[GGA-PBE] hexagonal MnAuP (P-62m): cell volume per atom = 16.5 Å^3/atom
[GGA-PBEsol] trigonal ordered AlAs0.5Sb0.5 (P3m1) (remark: without LO-TO splitting): ω_max(Γ) = 354 cm⁻¹
[PET-OMat-S (machine-learned potential)] trigonal Ta2ReMoP4 (P3m1): elastic stiffness constant C44 = 169.8 GPa, polycrystalline Poisson's ratio ν (Hill average) = 0.261, aggregate compressional wave velocity V_P = 5.923 km/s, S-wave velocity of the polycrystalline material = 3.370 km/s, elastic Debye temperature θ_D = 451.2 K
[r2SCAN meta-GGA] orthorhombic BaSrZr2O6 (Amm2) (remark: doubtful: it includes the strain energy of another functional's geometry): formation energy per atom = -3.61 eV per atom
[DFT-LDA] CdCl2-type MnCl2 (remark: not the ground state): elastic stiffness constant C44 = 7.76 GPa, largest local magnetic moment (spin contribution) = 4.541 Bohr magnetons, polycrystalline Poisson's ratio ν (Hill average) = 0.305
[LAK] LiCuPbN2 (P-4m2), at 8 GPa: calculated energy gap = 0.00 eV
[GGA-PBEsol] tetragonal Pt5TlSi (P4/mmm), +2.25% biaxial strain in (001), no Poisson relaxation: density of states within about 0.2 eV of the Fermi energy = 0.526 states/eV per atom, elastic strain energy = 23.19 meV atom⁻¹, mean biaxial stress (tension positive) = 9.747 GPa
[GGA-PBEsol] trigonal Sn2Pb3Si3 (P3m1): formation energy per atom = 0.30 eV per atom
[SCAN] orthorhombic In2TeN (Imma): density of states within about 0.2 eV of the Fermi energy = 0.403 states/eV per atom
[TPSS] monoclinic MgAl4ZrN6 (Cm): calculated minimum direct energy gap = 3.593 eV
[PBE+rVV10L] orthorhombic AlNbO4 (Pmn21): direction-averaged hole mass m_h (harmonic mean) = 0.990 m0
[PBE+D3(BJ)] monoclinic SbTaF8 (P2/m): direction-averaged hole mass m_h (harmonic mean) = 1.349 m0
[GGA-PBEsol] tetragonal LiCaMg2 (P4/mmm), +3.6% biaxial strain in (001), no Poisson relaxation: density of states within about 0.2 eV of the Fermi energy = 0.581 states/eV per atom, mean biaxial stress (tension positive) = 1.814 GPa
[GGA-PBEsol] tetragonal ordered W0.75Mo0.25O3 (I4mm), under 6 GPa: volumetric change = -3.177 %
[GGA-PBE] orthorhombic Lu9V10Ge10 (Immm): cell volume per atom = 18.3 Å^3/atom
[MACE-MPA-0 (machine-learned potential)] cubic Pb2MgMoO6 (Fm-3m) (remark: without LO-TO splitting): ω_max(Γ) = 778 cm⁻¹